amorphous SiO2 with 4.1 OH per nm², reaction O-H* + MoCl5 → O-MoCl4* + HCl at a full inhibitor layer of phenylphosphonic acid (bound by PhPO3H2 + OH* → PC6H6O3* + H2O; 3.4 per nm²), less one molecule per cell,, 1.45 nm² cell, gas at 10 Pa by transition-state theory on r2SCAN+rVV10 (remark: not checked against measurements; from a constrained structure, not a true saddle; one patch of a glass that a learned potential made; the slab has a lower form; with estimated vibrations) -> log10 of the site-normalised net rate (s⁻¹) at 250 °C, parallel reactions not considered -8.7, log10 of the site-normalised net rate (s⁻¹) at 400 °C, parallel reactions not considered -4.2, log10 of the site-normalised net rate (s⁻¹) at 550 °C, parallel reactions not considered -3.3
bare TiN(100), reaction Ru(EtCp)2 → C14H17Ru* + H* (by C-H scission, on the surface's metal atoms; Ru(EtCp)2 = bis(ethylcyclopentadienyl)ruthenium) at a full inhibitor layer of benzotriazole (bound by benzotriazole → C6H4N3* + ½ H2; 5.0 per nm²), less one molecule per cell,, 1.78 nm² cell, gas at 10 Pa by transition-state theory on r2SCAN+rVV10 (remark: not checked against measurements; from a constrained structure, not a true saddle; the final products' energy is unknown; with estimated vibrations) -> log10 of the site-normalised net rate (s⁻¹) at 150 °C, parallel reactions not considered -35.4, log10 of the site-normalised net rate (s⁻¹) at 250 °C, parallel reactions not considered -28.8, log10 of the site-normalised net rate (s⁻¹) at 350 °C, parallel reactions not considered -24.3
amorphous TiO2 with 4.1 OH per nm², reaction HfCl4 → HfCl3* + Cl*, 1.46 nm² cell, gas at 10 Pa by transition-state theory on optB88-vdW//r2SCAN+rVV10 (remark: r2SCAN+rVV10 missed its lab check on sticking probabilities; one patch of a glass that a learned potential made; other bonds change too; the product can fall back, so it assumes a further step that takes 1 s) -> log10 of the site-normalised net rate (s⁻¹) at 150 °C, parallel reactions not considered -5.4, log10 of the site-normalised net rate (s⁻¹) at 250 °C, parallel reactions not considered -4.5, log10 of the site-normalised net rate (s⁻¹) at 350 °C, parallel reactions not considered -3.9, log10 of the site-normalised net rate (s⁻¹) at 450 °C, parallel reactions not considered -4.3
amorphous Al2O3 with 7.2 OH per nm², reaction [C5H7O2]* + MoCl5 → Cl* + [C5H7O2]MoCl4* at a full inhibitor layer of acetylacetone (enol) (bound by Hacac + OH* → C5H7O2* + H2O; 3.6 per nm²), less one molecule per cell,, 1.11 nm² cell, gas at 10 Pa by transition-state theory on optB88-vdW//r2SCAN+rVV10 (remark: not checked against measurements; an unconfirmed saddle; one patch of a glass that a learned potential made; the product can fall back, so it assumes a further step that takes 1 s; the slab has a lower form; with estimated vibrations) -> log10 of the site-normalised net rate (s⁻¹) at 250 °C, parallel reactions not considered -14.4, log10 of the site-normalised net rate (s⁻¹) at 400 °C, parallel reactions not considered -14.6, log10 of the site-normalised net rate (s⁻¹) at 550 °C, parallel reactions not considered -14.8
non-crystalline HfO2 with 6.7 surface OH groups per square nanometer, reaction O-H* + Hf(NMe2)4 → O-Hf(NMe2)3* + HNMe2 (Hf(NMe2)4 = tetrakis(dimethylamido)hafnium) at a full inhibitor layer of benzenethiol (bound by PhSH + OH* → C6H5S* + H2O; 4.2 per nm²), less one molecule per cell,, in-plane cell area 1.19 nm², pressure of the gas 10 Pa by transition-state theory on optB88-vdW//r2SCAN+rVV10 (remark: not checked against measurements; a surface atom is drawn up, over an unknown barrier; from a constrained structure, not a true saddle; one patch of a glass that a learned potential made; the separated products may be too high; with estimated vibrations) -> log10 of the site-normalised net rate (s⁻¹) at 150 °C, parallel reactions not considered -11.0, log10 of the site-normalised net rate (s⁻¹) at 250 °C, parallel reactions not considered -10.0, log10 of the site-normalised net rate (s⁻¹) at 350 °C, parallel reactions not considered -9.2
bare Ru(0001), reaction Ru(dmpd)2 → C14H21Ru* + H* (by C-H scission; Ru(dmpd)2 = bis(2,4-dimethylpentadienyl)ruthenium) at a full inhibitor layer of butanethiol (bound by BuSH → C4H9S* + ½ H2; 5.7 per nm²), 1.57 nm² cell, gas at 10 Pa by transition-state theory on rev-vdW-DF2//r2SCAN+rVV10 (remark: not checked against measurements; a surface atom is drawn up, over an unknown barrier; from a constrained structure, not a true saddle; the final products' energy is unknown; with estimated vibrations) -> log10 of the site-normalised net rate (s⁻¹) at 150 °C, parallel reactions not considered -71.4, log10 of the site-normalised net rate (s⁻¹) at 250 °C, parallel reactions not considered -58.3, log10 of the site-normalised net rate (s⁻¹) at 350 °C, parallel reactions not considered -49.3
amorphous MoO3 with an OH density of 4.1 nm⁻², as a model of native Mo oxide, reaction Ru(EtCp)(NC4H4) → C11H12NRu* + H* (by C-H scission; Ru(EtCp)(NC4H4) = (ethylcyclopentadienyl)(pyrrolyl)ruthenium), in-plane cell area 1.46 nm², pressure of the gas 10 Pa by transition-state theory on optB88-vdW//r2SCAN+rVV10 (remark: r2SCAN+rVV10 missed its lab check on sticking probabilities; an upper limit; from a constrained structure, not a true saddle; its electronic state is in doubt; one patch of a glass that a learned potential made; with estimated vibrations) -> log10 of the site-normalised net rate (s⁻¹) at 150 °C, parallel reactions not considered -18.3, log10 of the site-normalised net rate (s⁻¹) at 250 °C, parallel reactions not considered -12.8, log10 of the site-normalised net rate (s⁻¹) at 350 °C, parallel reactions not considered -10.8, log10 of the site-normalised net rate (s⁻¹) at 450 °C, parallel reactions not considered -9.6
non-crystalline Ta2O5 with 4.7 surface OH groups per square nanometer, reaction C4H9S* + H2O → BuSH + OH* at a full inhibitor layer of butanethiol (bound by BuSH + OH* → C4H9S* + H2O; 3.1 per nm²), in-plane cell area 1.27 nm², pressure of the gas 10 Pa by transition-state theory on ωB97M-V//r2SCAN+rVV10 (remark: r2SCAN+rVV10 missed its lab check on layers' densities and losses; one patch of a glass that a learned potential made; the slab has a lower form) -> log10 of the site-normalised net rate (s⁻¹) at 150 °C, parallel reactions not considered 3.5, log10 of the site-normalised net rate (s⁻¹) at 250 °C, parallel reactions not considered 3.0, log10 of the site-normalised net rate (s⁻¹) at 350 °C, parallel reactions not considered 2.6, log10 of the site-normalised net rate (s⁻¹) at 450 °C, parallel reactions not considered 2.4
Si(110) surface with each topmost Si atom capped by one hydrogen atom, reaction SiH3Me → SiH2Me* + H* (opening one of the surface's Si-Si bonds; SiH3Me = methylsilane), in-plane cell area 1.25 nm², pressure of the gas 10 Pa by transition-state theory on ωB97M-V//r2SCAN+rVV10 (remark: r2SCAN+rVV10 missed its lab check on sticking probabilities; the product can fall back, so it assumes a further step that takes 1 s; with estimated vibrations) -> log10 of the site-normalised net rate (s⁻¹) at 150 °C, parallel reactions not considered -31.0, log10 of the site-normalised net rate (s⁻¹) at 250 °C, parallel reactions not considered -24.8, log10 of the site-normalised net rate (s⁻¹) at 350 °C, parallel reactions not considered -20.6, log10 of the site-normalised net rate (s⁻¹) at 450 °C, parallel reactions not considered -17.9
amorphous Si2N2O functionalized with NH2 at 1.7/nm², OH at 3.4/nm² and NH at 3.4/nm², reaction AsH3 → AsH2* + H* (with the H going to the surface's N or O, opening one of the surface's Si-N bonds), in-plane cell area 1.18 nm², pressure of the gas 10 Pa by transition-state theory on HSE06-D3(BJ)//r2SCAN+rVV10 (remark: r2SCAN+rVV10 missed its lab check on sticking probabilities; its edge-sharing tetrahedra may be unusually reactive; one patch of a glass that a learned potential made; the product can fall back, so it assumes a further step that takes 1 s; the slab has a lower form) -> log10 of the site-normalised net rate (s⁻¹) at 150 °C, parallel reactions not considered -17.0, log10 of the site-normalised net rate (s⁻¹) at 250 °C, parallel reactions not considered -13.5, log10 of the site-normalised net rate (s⁻¹) at 350 °C, parallel reactions not considered -11.4, log10 of the site-normalised net rate (s⁻¹) at 450 °C, parallel reactions not considered -11.0
amorphous Si3N4 surface with 4.3 NH2 nm⁻² and 4.3 NH nm⁻², reaction N-H* + HfCl4 → N-HfCl3* + HCl at a full inhibitor layer of butylamine (bound by BuNH2 → C4H11N*; 1.7 per nm²), in-plane cell area 1.16 nm², pressure of the gas 10 Pa by transition-state theory on rev-vdW-DF2//r2SCAN+rVV10 (remark: not checked against measurements; its edge-sharing tetrahedra may be unusually reactive; no saddle was found; one patch of a glass that a learned potential made; the products lie above the transition state; the slab has a lower form; with estimated vibrations) -> log10 of the site-normalised net rate (s⁻¹) at 150 °C, parallel reactions not considered 3.9, log10 of the site-normalised net rate (s⁻¹) at 250 °C, parallel reactions not considered 4.1, log10 of the site-normalised net rate (s⁻¹) at 350 °C, parallel reactions not considered 4.1
clean copper (111) surface, reaction [C5HF6O2]* + HfCp(NMe2)3 → NMe2* + [C5HF6O2]Hf(C5H5)(NMe2)2* (HfCp(NMe2)3 = (cyclopentadienyl)tris(dimethylamido)hafnium) at a full inhibitor layer of hexafluoroacetylacetone (enol) (bound by Hhfac → C5HO2F6* + ½ H2; 2.7 per nm²), less one molecule per cell,, in-plane cell area 1.48 nm², pressure of the gas 10 Pa by transition-state theory on r2SCAN+rVV10 (remark: not checked against measurements; the product can fall back, so it assumes a further step that takes 1 s; with estimated vibrations) -> log10 of the site-normalised net rate (s⁻¹) at 150 °C, parallel reactions not considered -6.8, log10 of the site-normalised net rate (s⁻¹) at 250 °C, parallel reactions not considered -8.5, log10 of the site-normalised net rate (s⁻¹) at 350 °C, parallel reactions not considered -9.6
clean tungsten (110) surface, reaction HfCp(NMe2)3 → Hf(C5H5)(NMe2)2* + NMe2* (HfCp(NMe2)3 = (cyclopentadienyl)tris(dimethylamido)hafnium) at a full inhibitor layer of butanethiol (bound by BuSH → C4H9* + S* + ½ H2; 2.7 per nm²), in-plane cell area 1.48 nm², pressure of the gas 10 Pa by transition-state theory on rev-vdW-DF2//r2SCAN+rVV10 (remark: not checked against measurements; an unconfirmed saddle; the inhibitors move aside, over an unknown barrier; the product can fall back, so it assumes a further step that takes 1 s; with estimated vibrations) -> log10 of the site-normalised net rate (s⁻¹) at 150 °C, parallel reactions not considered -26.3, log10 of the site-normalised net rate (s⁻¹) at 250 °C, parallel reactions not considered -25.1, log10 of the site-normalised net rate (s⁻¹) at 350 °C, parallel reactions not considered -24.3
native oxide of tungsten, modeled as amorphous WO3 with 4.1 OH per nm², reaction Ru(tmm)(CO)3 → Ru(tmm)(CO)2* + CO (Ru(tmm)(CO)3 = tricarbonyl(trimethylenemethane)ruthenium) at a full inhibitor layer of acetic acid (bound by AcOH + OH* → C2H3O2* + H2O; 3.4 per nm²), in-plane cell area 1.46 nm², pressure of the gas 10 Pa by transition-state theory on optB88-vdW//r2SCAN+rVV10 (remark: not checked against measurements; from a constrained structure, not a true saddle; one patch of a glass that a learned potential made; with estimated vibrations) -> log10 of the site-normalised net rate (s⁻¹) at 150 °C, parallel reactions not considered -9.0, log10 of the site-normalised net rate (s⁻¹) at 250 °C, parallel reactions not considered -7.5, log10 of the site-normalised net rate (s⁻¹) at 350 °C, parallel reactions not considered -6.3
clean molybdenum (110) surface, reaction C6H6 → C6H5* + H* (by C-H scission), in-plane cell area 1.12 nm², pressure of the gas 10 Pa by transition-state theory on r2SCAN+rVV10 (remark: this method missed its lab check on sticking probabilities; assumes that the H is carried off) -> log10 of the site-normalised net rate (s⁻¹) at 150 °C, parallel reactions not considered 3.8, log10 of the site-normalised net rate (s⁻¹) at 250 °C, parallel reactions not considered 4.4, log10 of the site-normalised net rate (s⁻¹) at 350 °C, parallel reactions not considered 4.4, log10 of the site-normalised net rate (s⁻¹) at 450 °C, parallel reactions not considered 4.3
hydroxylated (-111) surface of monoclinic ZrO2, with 4.5 bridging OH groups per nm², reaction [C4H9O]* + Ru(tmm)(CO)3 → [C4H9O]Ru(tmm)(CO)2* + CO (Ru(tmm)(CO)3 = tricarbonyl(trimethylenemethane)ruthenium) at a full inhibitor layer of butanal (bound by butanal + H* → C4H9O*; 3.0 per nm²), less one molecule per cell,, in-plane cell area 1.33 nm², pressure of the gas 10 Pa by transition-state theory on ωB97M-V//r2SCAN+rVV10 (remark: not checked against measurements; an unconfirmed saddle; the separated products may be too high; with estimated vibrations) -> log10 of the site-normalised net rate (s⁻¹) at 150 °C, parallel reactions not considered -11.9, log10 of the site-normalised net rate (s⁻¹) at 250 °C, parallel reactions not considered -9.9, log10 of the site-normalised net rate (s⁻¹) at 350 °C, parallel reactions not considered -8.5
Cu2O(100) with a bridging OH density of 5.6 nm⁻², as a model of the native oxide on Cu, reaction MoOCl4 → MoOCl3* + Cl*, in-plane cell area 1.43 nm², pressure of the gas 10 Pa by transition-state theory on HSE06-D3(BJ)//r2SCAN+rVV10 (remark: r2SCAN+rVV10 missed its lab check on sticking probabilities; a spin crossing wasn't calculated; an electron probably moves on adsorption; its electronic state is in doubt; the product can fall back, so it assumes a further step that takes 1 s) -> log10 of the site-normalised net rate (s⁻¹) at 150 °C, parallel reactions not considered -6.1, log10 of the site-normalised net rate (s⁻¹) at 250 °C, parallel reactions not considered -4.9, log10 of the site-normalised net rate (s⁻¹) at 350 °C, parallel reactions not considered -4.1, log10 of the site-normalised net rate (s⁻¹) at 450 °C, parallel reactions not considered -3.5
adsorbate-free Si0.5Ge0.5(100) with p(2×2) dimer buckling, reaction Ge2H6 → GeH2(GeH3)* + H*, in-plane cell area 1.22 nm², pressure of the gas 10 Pa by transition-state theory on optB88-vdW//r2SCAN+rVV10 (remark: r2SCAN+rVV10 missed its lab check on sticking probabilities; a lower path may exist; one random arrangement of the alloy; the product can fall back, so it assumes a further step that takes 1 s) -> log10 of the site-normalised net rate (s⁻¹) at 150 °C, parallel reactions not considered 4.0, log10 of the site-normalised net rate (s⁻¹) at 250 °C, parallel reactions not considered 3.3, log10 of the site-normalised net rate (s⁻¹) at 350 °C, parallel reactions not considered 2.0, log10 of the site-normalised net rate (s⁻¹) at 450 °C, parallel reactions not considered 0.1